Relaxed structures from a DFT study of the aqueous equilibrium [Ni(H2PO4)2(H2O)4] + H2PO4⁻ ⇌ [Ni(H2PO4)3(H2O)3]⁻ + H2O; ligand, in any protonation state: phosphate

They can include metastable forms and fragments. Learned potentials proposed many of the starting structures.

A dissolved species (12 H, 1 Ni, 15 O and 3 P atoms, charge -1, triplet), relaxed in B3LYP-D4 in a continuum of water:
31
pbc="F F F"
Ni -0.35 0.531 -0.123
O 0.385 2.441 -0.306
P 1.151 2.843 -1.555
O 0.372 2.699 -2.832
O 1.731 4.325 -1.394
O 2.525 2.041 -1.59
O 1.474 -0.224 -0.811
P 1.989 -1.624 -0.494
O 3.338 -1.996 -0.984
O 1.901 -1.785 1.113
O 0.928 -2.682 -1.041
O -1.147 -1.412 0.056
P -1.641 -1.968 1.381
O -2.904 -2.876 1.043
O -1.951 -0.937 2.425
O -0.577 -3.037 1.912
O -2.104 1.295 0.773
O -1.18 0.635 -2.038
O 0.457 0.405 1.862
H 1.104 5.02 -1.656
H 2.342 1.095 -1.31
H 1.548 -0.966 1.544
H 0.016 -2.397 -0.763
H -3.419 -3.166 1.815
H -0.26 0.139 2.475
H 0.355 -2.766 1.749
H -2.857 1.304 0.161
H -2.329 0.628 1.461
H -1.014 -0.173 -2.548
H -0.697 1.363 -2.515
H 0.818 1.245 2.187

A dissolved species (10 H, 1 Ni, 14 O and 3 P atoms, charge -1, triplet), relaxed in B3LYP-D4 in a continuum of water:
28
pbc="F F F"
Ni 0.806 0.131 0.015
O -0.948 3.116 -0.389
P -0.739 2.606 1.009
O 0.52 1.775 1.19
O -0.78 3.792 2.078
O -1.983 1.762 1.535
O 1.488 -1.324 1.487
P 1.523 -2.392 0.409
O 1.316 -1.701 -0.93
O 2.864 -3.251 0.477
O 0.48 -3.552 0.616
O -1.166 -0.477 0.378
P -2.003 -1.361 -0.532
O -1.804 -0.859 -2.029
O -1.784 -2.838 -0.424
O -3.552 -1.126 -0.218
O 0.059 1.067 -1.736
O 2.737 0.844 -0.374
H -0.28 4.583 1.813
H -1.878 0.826 1.204
H 3.672 -2.715 0.554
H -0.434 -3.322 0.227
H -1.155 -0.108 -2.093
H -3.842 -0.2 -0.28
H -0.33 1.936 -1.421
H 0.732 1.275 -2.403
H 3.389 0.141 -0.524
H 3.091 1.373 0.36

A dissolved species (12 H, 1 Ni, 15 O and 3 P atoms, charge -1, triplet), relaxed in B3LYP-D4 in a continuum of water:
31
pbc="F F F"
Ni 0.443 0.412 0.804
O -0.36 2.442 -1.936
P 0.526 1.296 -2.294
O 1.211 0.601 -1.125
O -0.228 0.183 -3.152
O 1.627 1.859 -3.306
O -1.533 -0.033 0.205
P -2.488 -0.563 1.275
O -2.712 0.322 2.455
O -1.926 -1.993 1.717
O -3.909 -0.884 0.633
O 0.658 -1.686 0.806
P 0.743 -2.439 -0.523
O 1.996 -1.902 -1.349
O -0.536 -1.943 -1.383
O 0.801 -3.921 -0.472
O -0.005 0.408 2.868
O -0.065 2.451 0.755
O 2.431 0.736 1.392
H -0.326 -0.676 -2.673
H 2.246 1.191 -3.646
H -0.953 -2.062 1.529
H -3.885 -1.458 -0.152
H 1.939 -0.908 -1.398
H -1.058 -1.262 -0.869
H -0.979 0.529 2.982
H 0.409 1.165 3.311
H -0.229 2.638 -0.207
H 0.673 3.027 1.009
H 2.547 1.386 2.104
H 2.942 1.083 0.641

A dissolved species (12 H, 1 Ni, 15 O and 3 P atoms, charge -1, triplet), relaxed in B3LYP-D4 in a continuum of water:
31
pbc="F F F"
Ni -0.468 0.115 0.004
O -3.58 1.484 -0.984
P -3.002 1.911 0.331
O -2.099 0.904 1.009
O -2.208 3.3 0.204
O -4.219 2.31 1.282
O 1.153 -0.676 -1.09
P 2.551 -0.069 -1.041
O 2.567 1.43 -0.956
O 3.368 -0.758 0.126
O 3.403 -0.577 -2.298
O -0.73 -1.698 0.971
P 0.481 -2.582 1.147
O -0.007 -3.845 1.984
O 0.89 -3.223 -0.26
O 1.683 -1.925 1.783
O -0.037 1.999 -0.914
O 0.739 0.704 1.642
O -1.719 -0.394 -1.61
H -2.048 -1.301 -1.517
H -0.317 1.994 -1.844
H 1.432 1.348 1.424
H -1.301 3.136 -0.146
H 3.214 -0.092 -3.119
H 1.209 -0.108 1.937
H 0.962 1.983 -0.947
H -2.516 0.193 -1.528
H 1.075 -2.469 -0.876
H 2.782 -1.244 0.789
H -3.963 2.568 2.185
H 0.705 -4.421 2.311

A dissolved species (12 H, 1 Ni, 15 O and 3 P atoms, charge -1, triplet), relaxed in B3LYP-D4 in a continuum of water:
31
pbc="F F F"
Ni -0.335 -0.889 0.115
O 0.882 0.819 -0.045
P 0.746 2.081 -0.899
O 1.404 1.813 -2.322
O -0.801 2.256 -1.287
O 1.308 3.328 -0.31
O -1.994 0.006 0.917
P -2.143 1.275 1.703
O -2.074 2.588 0.986
O -3.537 1.121 2.474
O -1.011 1.207 2.85
O 1.133 -2.124 -0.654
P 2.161 -1.516 -1.582
O 3.162 -2.628 -2.125
O 3.118 -0.561 -0.727
O 1.604 -0.792 -2.779
O 0.423 -1.123 2.073
O -1.481 -2.666 0.279
O -1.078 -0.566 -1.839
H 1.394 -1.104 2.079
H 1.469 0.842 -2.57
H -1.277 0.391 -1.885
H -1.358 2.447 -0.47
H -3.855 1.937 2.897
H -0.731 2.069 3.203
H 3.513 -3.231 -1.447
H 2.539 0.093 -0.258
H 0.144 -0.323 2.564
H -2.1 -2.619 1.026
H -0.931 -3.448 0.45
H -0.294 -0.683 -2.419

A dissolved species (12 H, 1 Ni, 15 O and 3 P atoms, charge -1, triplet), relaxed in B3LYP-D4 in a continuum of water:
31
pbc="F F F"
Ni 0.083 -0.042 -1.073
O 0.14 1.041 0.731
P 0.943 0.731 1.978
O 1.227 2.136 2.668
O 0.021 -0.015 3.032
O 2.211 -0.041 1.718
O 0.555 -1.964 -0.472
P 0.294 -2.637 0.853
O -0.855 -2.072 1.647
O 1.639 -2.639 1.709
O 0.003 -4.192 0.654
O -0.47 1.682 -2.056
P -1.348 2.802 -1.543
O -0.779 3.323 -0.147
O -2.736 2.047 -1.157
O -1.606 3.969 -2.428
O 0.09 -0.901 -2.998
O 2.164 0.364 -1.146
O -1.913 -0.557 -0.652
H 1.833 2.108 3.428
H -0.4 -0.835 2.619
H 2.01 -1.709 1.769
H 0.635 -4.653 0.077
H -0.399 2.547 0.361
H -3.413 2.628 -0.77
H -0.577 -0.5 -3.579
H -0.129 -1.846 -2.961
H 2.646 -0.281 -1.688
H 2.454 0.196 -0.222
H -1.886 -0.959 0.239
H -2.438 0.268 -0.589

A dissolved species (12 H, 1 Ni, 15 O and 3 P atoms, charge -1, triplet), relaxed in B3LYP-D4 in a continuum of water:
31
pbc="F F F"
Ni 0.161 0.007 -1.054
O 0.029 0.989 0.804
P 0.771 0.662 2.083
O 0.956 2.047 2.844
O -0.176 -0.165 3.051
O 2.084 -0.046 1.868
O 0.623 -1.934 -0.515
P 0.322 -2.671 0.767
O -0.882 -2.183 1.529
O 1.626 -2.666 1.686
O 0.098 -4.225 0.489
O -0.345 1.775 -1.988
P -1.314 2.832 -1.509
O -0.921 3.277 -0.029
O -2.708 2.011 -1.33
O -1.519 4.046 -2.343
O 0.351 -0.736 -3.019
O 2.228 0.46 -0.938
O -1.851 -0.574 -0.846
H 1.523 2.01 3.634
H -0.538 -0.983 2.579
H 1.952 -1.728 1.816
H 0.772 -4.641 -0.075
H -0.553 2.488 0.465
H -3.452 2.545 -1.007
H -0.233 -0.268 -3.637
H 0.101 -1.672 -3.08
H 2.766 -0.156 -1.459
H 2.444 0.265 0.002
H -1.91 -1 0.031
H -2.408 0.232 -0.818

A dissolved species (12 H, 1 Ni, 15 O and 3 P atoms, charge -1, triplet), relaxed in B3LYP-D4 in a continuum of water:
31
pbc="F F F"
Ni -0.784 -0.615 0.037
O -0.286 1.415 0.217
P -0.97 2.52 -0.571
O -2.453 2.395 -0.734
O -0.262 2.656 -1.989
O -0.585 3.866 0.209
O 1.213 -1.081 -0.469
P 2.042 0.02 -1.112
O 1.426 0.632 -2.342
O 2.366 1.135 -0.022
O 3.462 -0.627 -1.404
O -0.517 -0.872 2.039
P 0.735 -1.141 2.851
O 1.763 -1.957 1.937
O 0.386 -2.204 4.009
O 1.384 0.017 3.528
O -1.097 -0.548 -2.056
O -2.8 -0.088 0.324
O -1.298 -2.653 -0.069
H 0.431 1.949 -2.161
H -1.03 4.664 -0.123
H 1.498 1.485 0.307
H 4.063 -0.082 -1.941
H 1.672 -1.695 0.974
H -0.078 -2.995 3.689
H -0.29 -0.149 -2.449
H -1.836 0.013 -2.339
H -2.886 0.819 -0.07
H -3.411 -0.653 -0.173
H -0.882 -3.108 -0.819
H -0.976 -3.116 0.721

A dissolved species with 12 outer waters (36 H, 1 Ni, 27 O and 3 P atoms, charge -1, triplet), relaxed in B3LYP-D4 in a continuum of water:
67
pbc="F F F"
Ni -1.302 -0.783 0.237
O -0.223 0.843 -0.538
P -0.604 1.877 -1.592
O -0.335 1.268 -3.031
O -2.183 2.069 -1.604
O 0.095 3.196 -1.433
O -2.709 0.432 1.098
P -2.595 1.819 1.712
O -2.839 2.958 0.76
O -3.613 1.897 2.92
O -1.161 1.957 2.389
O 0.015 -2.131 -0.635
P 1.034 -1.709 -1.68
O 2.061 -2.852 -1.982
O 1.936 -0.548 -1.031
O 0.449 -1.228 -2.986
O -0.186 -0.602 2.018
O -2.366 -2.463 0.984
O -2.521 -0.857 -1.492
H 0.806 -0.69 1.94
H -0.074 0.287 -3.031
H -2.786 0.062 -1.688
H -2.517 2.471 -0.734
H -3.786 1 3.364
H -0.478 2.57 1.917
H 2.51 -3.284 -1.169
H 1.301 0.164 -0.726
H -0.357 0.327 2.29
H -3.321 -2.236 0.952
H -2.183 -2.541 1.947
H -1.987 -1.132 -2.257
O 2.955 1.994 1.57
H 3.36 1.903 0.662
H 3.632 2.419 2.117
O 0.615 3.437 1.283
H 0.453 3.429 0.309
H 1.468 2.952 1.401
O -4.822 -1.191 1.278
H -4.188 -0.449 1.109
H -5.575 -1.05 0.686
O -4.106 -0.478 3.925
H -3.268 -0.998 3.939
H -4.58 -0.831 3.143
O 2.64 3.388 -2.476
H 2.487 2.957 -3.348
H 1.744 3.375 -2.063
O 2.472 -0.736 1.781
H 2.694 0.223 1.841
H 2.503 -0.908 0.821
O 0.791 -3.741 1.439
H 0.432 -3.172 0.717
H 0.25 -4.544 1.422
O 2.398 -0.629 -4.871
H 1.714 -0.893 -4.21
H 3.242 -0.868 -4.458
O 1.764 2.082 -4.789
H 0.936 1.956 -4.284
H 2.106 1.161 -4.87
O 3.119 -3.97 0.088
H 2.334 -3.955 0.698
H 3.783 -3.4 0.506
O 3.911 1.558 -0.92
H 3.478 2.229 -1.512
H 3.43 0.73 -1.104
O -1.798 -2.02 3.667
H -1.394 -2.588 4.339
H -1.062 -1.513 3.248

A dissolved species with 12 outer waters (36 H, 1 Ni, 27 O and 3 P atoms, charge -1, triplet), relaxed in B3LYP-D4 in a continuum of water:
67
pbc="F F F"
Ni 0.087 -0.41 -0.241
O 1.009 1.422 -0.608
P 0.835 2.496 -1.668
O 1.613 2.103 -2.984
O -0.692 2.495 -2.141
O 1.261 3.867 -1.221
O -1.659 0.454 0.394
P -1.894 1.816 1.003
O -2.068 2.964 0.042
O -3.194 1.665 1.915
O -0.718 2.115 2.031
O 1.731 -1.476 -0.831
P 2.625 -1.184 -2.025
O 3.232 -2.519 -2.605
O 3.896 -0.371 -1.529
O 1.925 -0.477 -3.163
O 0.894 -0.194 1.738
O -0.802 -2.271 0.2
O -0.665 -0.417 -2.244
H 1.83 0.081 1.641
H 1.752 1.105 -3.094
H -0.976 0.494 -2.416
H -1.305 2.715 -1.369
H -3.717 2.515 1.961
H -0.115 2.905 1.793
H 3.722 -3.092 -1.929
H 3.752 0.143 -0.677
H 0.43 0.604 2.073
H -1.785 -2.168 0.202
H -0.616 -2.946 -0.503
H 0.156 -0.511 -2.787
O -4.1 -0.977 2.708
H -3.372 -1.365 3.251
H -3.82 -0.059 2.53
O 0.867 4.069 1.461
H 0.458 4.927 1.651
H 1.024 4.064 0.48
O -2.674 -2.326 -2.609
H -2.004 -1.607 -2.583
H -3.133 -2.225 -1.752
O -0.574 -3.978 -1.893
H -0.823 -4.896 -1.71
H -1.388 -3.553 -2.257
O 2.18 -3.667 0.709
H 1.758 -3.522 1.573
H 1.96 -2.86 0.182
O 0.159 -2.68 2.735
H -0.27 -2.736 1.85
H 0.569 -1.792 2.67
O 2.367 5.66 -2.972
H 2.814 5.126 -3.646
H 1.971 4.997 -2.357
O -2.103 -2.15 4.228
H -1.824 -1.583 4.962
H -1.274 -2.34 3.722
O 3.262 0.951 0.668
H 3.797 1.695 0.982
H 2.466 1.34 0.215
O 4.402 -4.023 -0.801
H 3.729 -3.967 -0.08
H 5.202 -3.611 -0.44
O -4.288 4.065 1.504
H -3.581 4.105 0.828
H -4.072 4.77 2.135
O -3.452 -1.542 0.068
H -2.963 -0.687 0.048
H -3.815 -1.544 0.984
